DFT results

| crystal | theory | remark | result |
|---|---|---|---|
| TiI4 + SiCl3 → TiI3 + SiCl3I (abstraction, gas phase) | r2SCAN-D4//ωB97X-D3(BJ) | the same calculation in ωB97M-V missed its lab check on transition metals' reaction enthalpies | ΔH_rxn at 298 K -34.8 kJ/mol |
| gas-phase reaction Ti(NEt2)4 + NH3 → Ti(NH2)(NEt2)3 + HNEt2 | PBE0-D3(BJ) | not checked against measurements | enthalpy of reaction at 298 K 0.1 kJ/mol; entropy of reaction at 298 K and 1 bar 51 J/(mol K) |
| gas-phase reaction C2H6 → C2H4 + H2 | CCSD(T)//PBE0-D3(BJ) | not checked against measurements | enthalpy of reaction at 298 K 136.9 kJ/mol |
| gas-phase ligand exchange between MoO2Br2 and Al(CH3)2Cl to form MoO2BrCl and Al(CH3)2Br | ωB97M-V//ωB97X-D3(BJ) | not checked against measurements | ΔH_rxn at 298 K 5.1 kJ/mol; Gibbs free energy change for the reaction at 100 °C and 1 bar 2.8 kJ/mol; Gibbs free energy change for the reaction at 200 °C and 1 bar 2.1 kJ/mol; Gibbs free energy change for the reaction at 300 °C and 1 bar 1.4 kJ/mol; Gibbs free energy change for the reaction at 400 °C and 1 bar 0.7 kJ/mol |
| gas-phase reaction RuCp(allyl)(CO) + H2 → Ru(allyl)H(CO) + CpH | ωB97M-V//PBE0-D3(BJ) | not checked against measurements | enthalpy of reaction at 298 K 238.1 kJ/mol; ΔG_rxn at 298 K and 1 bar 214 kJ/mol; ΔG_rxn at 500 K and 1 bar 198 kJ/mol; ΔG_rxn at 700 K and 1 bar 183 kJ/mol |
| vapor-phase exchange reaction of MoCl5 with SiH3N(CH3)2 yielding Mo(N(CH3)2)Cl4 and SiH3Cl | PBE0-D3(BJ)//ωB97X-D3(BJ) | not checked against measurements | ΔH_rxn at 298 K -80.5 kJ/mol |
| gas-phase reaction CH2CHI → C2H2 + HI | RPBE//PBE0-D3(BJ) | not checked against measurements | enthalpy of reaction at 298 K 125.7 kJ/mol |
| gas-phase reaction ZnMe(OMe) → ZnHMe + HCHO | ωB97M-V//PBE0-D3(BJ) | not checked against measurements | enthalpy of reaction at 298 K 119.9 kJ/mol; ΔG_rxn at 298 K and 1 bar 83 kJ/mol; ΔG_rxn at 500 K and 1 bar 55 kJ/mol; ΔG_rxn at 700 K and 1 bar 27 kJ/mol |